| Compound | Symmetry | Case | Theory | Remark | Surface energy [J/m²] |
|---|---|---|---|---|---|
| alpha-LiGaO2 | R-3m | (11-20) surface, 8.7 Å film | r²SCAN+D3(BJ) | doubtful: it includes the strain energy of another functional's geometry | 2.28 |
| TiMoN₂(112̄0) | P6̄m2 | thickness t = 4.3 Å | GGA-PBE | doubtful: it includes the strain energy of another functional's geometry | 2.72 |